Task: estimate the HISS result for RuNi5(010) surface (space group Pmmn, orthorhombic) (slab thickness = 7.5 Å).
Answer: electronic density of states near the Fermi level (within about 0.2 eV) 0.151 states/eV per atom, spin polarization around the Fermi energy -6.71 % and maximum local spin moment 1.993 μB

Q: What does DFT-PBEsol give for rhombohedral trinickel disulfide?
A: The electronic density of states near the Fermi level (within about 0.2 eV) is 0.385 states/eV per atom.

Q: What does WC give for Au2Ag(100) surface (space group Cmcm, orthorhombic) (slab thickness = 10.2 Å)?
A: The electronic density of states near the Fermi level (within about 0.2 eV) is 0.286 states/eV per atom.

Task: estimate the MS-PBEl result for W3Mo2(0001) surface (space group R-3m, rhombohedral) (slab thickness = 13.6 Å).
Answer: electronic density of states near the Fermi level (within about 0.2 eV) 0.595 states/eV per atom

Q: What does DFT-HSE06 give for a (001) thin film of Pd3AuSn (ca. 9 Å thick, in the ordered crystal's own setting)?
A: The electronic density of states near the Fermi level (within about 0.2 eV) is 0.356 states/eV per atom.

Q: What does DFT-PBEsol give for SrNi2Si2N(100) surface (space group I4/mmm, tetragonal) (slab thickness = 7.6 Å)?
A: The electronic density of states near the Fermi level (within about 0.2 eV) is 0.399 states/eV per atom.

Q: What does vdW-DF2 give for MgAuZn2(100) surface (space group I4/mmm, tetragonal) (slab thickness = 8.1 Å) (remark: doubtful)?
A: The electronic density of states near the Fermi level (within about 0.2 eV) is 0.325 states/eV per atom.

Q: What does AM05 give for the (110) surface plane of aluminum (Al) (space group I4/mmm, tetragonal) (slab thickness = 4.0 Å) (remark: doubtful)?
A: The electronic density of states near the Fermi level (within about 0.2 eV) is 0.539 states/eV per atom.

Task: estimate the TM result for LaGa3 (space group C2/m, monoclinic).
Answer: electronic density of states near the Fermi level (within about 0.2 eV) 0.232 states/eV per atom

Task: estimate the r²SCAN+D3(BJ) result for a sheet of Ti3Te2 (space group I4/mmm) (1 layer).
Answer: electronic density of states near the Fermi level (within about 0.2 eV) 0.763 states/eV per atom

Task: estimate the DFT-PBEsol result for Ni8P (space group I4/mmm, tetragonal).
Answer: electronic density of states near the Fermi level (within about 0.2 eV) 1.256 states/eV per atom, spin polarization around the Fermi energy -40.62 %, Voigt–Reuss–Hill shear modulus 80.09 GPa, polycrystalline Young's modulus (Hill) 215.8 GPa, C11 385.4 GPa and C12 121.2 GPa

Task: estimate the DFT (LDA) result for Zr2CrN3(010) surface (space group Immm, orthorhombic) (slab thickness = 9.0 Å).
Answer: electronic density of states near the Fermi level (within about 0.2 eV) 0.316 states/eV per atom and maximum local spin moment 3.397 μB

Task: estimate the DFT-r2SCAN result for Sc3HfPd4(11-20) surface (space group R-3m, rhombohedral) (slab thickness = 11.6 Å).
Answer: electronic density of states near the Fermi level (within about 0.2 eV) 0.687 states/eV per atom

Q: What does DFT-r2SCAN give for the (100) surface of LaAg2Zn2 (space group I4/mmm) (6.4 Å film)?
A: The electronic density of states near the Fermi level (within about 0.2 eV) is 0.703 states/eV per atom.

Q: What does v2-sregTM give for V5Sn(100) surface (space group Cmmm, orthorhombic) (slab thickness = 8.7 Å)?
A: The electronic density of states near the Fermi level (within about 0.2 eV) is 1.097 states/eV per atom.

Task: estimate the BEEF-vdW result for Zr3ZnO (space group Cmcm).
Answer: electronic density of states near the Fermi level (within about 0.2 eV) 0.720 states/eV per atom

Task: estimate the DFT (LDA) result for AgSn4Se5 (space group I4/m).
Answer: electronic density of states near the Fermi level (within about 0.2 eV) 0.356 states/eV per atom

Q: What does r²SCAN+SOC give for the (100) surface of BaAuIn2Ge (space group I4mm) (4.7 Å film)?
A: The electronic density of states near the Fermi level (within about 0.2 eV) is 0.496 states/eV per atom.

Q: What does BEEF-vdW give for Ag7In3 (space group C2/m, monoclinic)?
A: The electronic density of states near the Fermi level (within about 0.2 eV) is 0.279 states/eV per atom.

Task: estimate the r²SCAN+SOC result for alpha″-Fe8N.
Answer: electronic density of states near the Fermi level (within about 0.2 eV) 0.387 states/eV per atom, maximum local spin moment 2.928 μB and magnitude of the largest atomic orbital magnetic moment 0.050 μB
As measured, it has an ordered moment of 2.8 μB (α'', powder, for Fe, 298 K, average over Fe sites, approximate, neutron diffraction).

Task: estimate the DFT-r2SCAN result for a (100) film of Tc2P3 (about 10 Å thick).
Answer: electronic density of states near the Fermi level (within about 0.2 eV) 0.495 states/eV per atom

Task: estimate the DFT (LDA) result for hexagonal zirconium monoxide(10-11) surface (space group P-62m, hexagonal) (slab thickness = 5.2 Å).
Answer: electronic density of states near the Fermi level (within about 0.2 eV) 0.629 states/eV per atom

Task: estimate the DFT (LDA) result for a 2D sheet of Ni5AlSe2 (space group I4/mmm, tetragonal) (number of layers: 3).
Answer: electronic density of states near the Fermi level (within about 0.2 eV) 0.491 states/eV per atom

Task: estimate the DFT (LDA) result for the (100) surface of YNi2Zn4 (space group I4/mmm) (9.5 Å film).
Answer: electronic density of states near the Fermi level (within about 0.2 eV) 0.558 states/eV per atom